Calculations on a neutral O vacancy in delafossite LuAgO2 (R-3m) (O-rich) with HSE06 yield an E_f of 4.37 eV. With r2SCAN+rVV10, we obtain for a neutral As vacancy in Na3AsSe3 (P213) (As-rich) an E_f of 2.08 eV. Calculations on a V_O⁰ center in rhombohedral Ni3(O2)4 (R-3, no. 148) (in the oxygen-rich limit) with r2SCAN yield an E_f of 1.00 eV. Calculations on a V_Se⁰ center in luberoite (Pt5Se4) (in the selenium-rich limit) with r2SCAN yield an E_f of 2.49 eV. Calculations on a neutral S vacancy in Zn2AlAsS2 (P3m1) (S-rich) with r2SCAN yield an E_f of 3.81 eV. With r2SCAN+rVV10, we obtain for a V_Te⁰ center in orthorhombic CuGeAsTe (Pmn2_1, no. 31) (in the tellurium-rich limit) an E_f of 2.01 eV. With r2SCAN, we obtain for a V_Zn⁰ center in orthorhombic ordered Hg0.25Zn0.75Te (Pmn2_1, no. 31) (in the zinc-rich limit) an E_f of 2.23 eV. Calculations on a V_Cd⁰ center in tetragonal CsCd4As3 (P4/mmm, no. 123) (in the cadmium-rich limit) with r2SCAN yield an E_f of 1.28 eV. Calculations on a V_Se⁰ center in tetragonal TlAgCd2Se4 (I-42m, no. 121) (in the selenium-rich limit) with r2SCAN yield an E_f of 1.59 eV. Calculations on a neutral Ga vacancy in Ga2SbP (I-42d) (Ga-rich) with r2SCAN yield an E_f of 3.12 eV. With r2SCAN, we obtain for a neutral O vacancy in CaHfSi2O7 (C2) (O-rich) an E_f of 6.04 eV. Calculations on a V_S⁰ center in tetragonal Ag2BeSiS4 (I-4, no. 82) (in the sulfur-rich limit) with r2SCAN yield an E_f of 2.54 eV. With r2SCAN, we obtain for a V_O⁰ center in rhombohedral Rb2Ca(CO3)2 (R-3m, no. 166) (in the oxygen-rich limit) an E_f of 5.05 eV. With r2SCAN+U, we obtain for a V_Cr⁰ center in rhombohedral Ho3CrO6 (R-3, no. 148) (in the chromium-rich limit) an E_f of 8.44 eV. With r2SCAN+rVV10, we obtain for a V_W⁰ center in 2H-tungsten diselenide (in the tungsten-rich limit) an E_f of 5.43 eV. Calculations on a Vac_Ga⁰ center in trigonal Ti3VGa2N2 (P3m1, no. 156) (in the gallium-rich limit) with r2SCAN yield an E_f of 2.47 eV. Calculations on a V_Mn⁰ center in trigonal MnCo2Ga3 (P-3m1, no. 164) (in the manganese-rich limit) with r2SCAN yield an E_f of -0.17 eV. Calculations on a V_O⁰ center in monoclinic Li4NiFe3(PO4)4 (Pm, no. 6) (in the oxygen-rich limit) with r2SCAN+U yield an E_f of 4.92 eV. With r2SCAN, we obtain for a V_O⁰ center in orthorhombic ordered Mg0.75Hg0.25O (Pmn2_1, no. 31) (in the oxygen-rich limit) an E_f of 3.51 eV. With r2SCAN, we obtain for a V_O⁰ center in cubic CaCu3Ir4O12 (Im-3, no. 204) (in the oxygen-rich limit) an E_f of 3.24 eV. Calculations on a V_Rh⁰ center in orthorhombic BaRh2Ge4S6 (Pbca, no. 61) (in the rhodium-rich limit) with r2SCAN yield an E_f of 3.99 eV. With r2SCAN, we obtain for a V_Fe⁰ center in monoclinic Fe3Pd8 (C2/m, no. 12) (in the iron-rich limit) an E_f of 1.86 eV. Calculations on a V_Sb⁰ center in monoclinic YSb3Te6 (P2_1/m, no. 11) (in the antimony-rich limit) with r2SCAN yield an E_f of 0.64 eV. With r2SCAN+rVV10, we obtain for a V_Ag⁰ center in monoclinic AgCdInSe3 (Cm, no. 8) (in the silver-rich limit) an E_f of 0.52 eV.